DFT results

The reaction O-H* + Ti(NMe2)4 → O-Ti(NMe2)3* + HNMe2 (first ligand exchange) on GaAs(110) fully covered by OH on the top Ga sites and H on the top As sites, one per site (1.35 nm² cell) was studied in RPBE//r2SCAN+rVV10 (remark: r2SCAN+rVV10 missed its lab check on barriers; the path ends above the lowest product, and the step's own rise may be far lower), where its max(Ej − Ei) over all states i and later states j of the reaction path, including the desorbed state equals 1.20 eV.
The etch step *YF3 + *O + HF(g) + HF(g) → *YF3-F + *O-H + HF(g) (HF splitting its H-F bond over YF3 and O, with a second HF as the proton's relay) on fluorinated C-type Y2O3(111), 9.3 F per nm² (1.94 nm² cell) was studied in rev-vdW-DF2//r2SCAN+rVV10 (remark: not checked against measurements; a better way to the gas may need less; the surface has many forms, and lower ones may exist), where its max(E_later − E_earlier) over all pairs of states on the reaction pathway, desorption included equals 1.51 eV.
outward diffusion of B at the Ru(10-11) surface (1.5 B atoms/nm², from its most stable site 2.15 to 4.3 Å deep to that up to 2.15 Å deep) was studied in BEEF-vdW on rescaled rev-vdW-DF2 geometries (remark: not checked against measurements), where its overall electronic energy barrier (w/o ZPVE) equals 1.57 eV.
The ligand transfer F* + AlCl2(CH3) → Cl* + AlFCl(CH3), which hands Cl to a top Zr atom (originally bonded to 5 F and 3 O) on fluorinated (-111) surface of monoclinic ZrO2 with 18.0 F atoms per nm² (1.33 nm² cell) was studied in rev-vdW-DF2//r2SCAN+rVV10 (remark: r2SCAN+rVV10 missed its lab check on barriers; a higher saddle may lie on the way; a more strongly bound state lies off this path; the barrier may be largely the molecule's release from another site; the starting site has a lower form; the surface is metastable, as it has a lower form), where its largest cumulative energy rise from any state to a later one on the reaction and desorption pathway equals 1.28 eV.